Simulation summary

## BiAs5Se6Te3 (P3m1)
r²SCAN+D3(BJ) results
formation energy from the elements: -0.06 eV/atom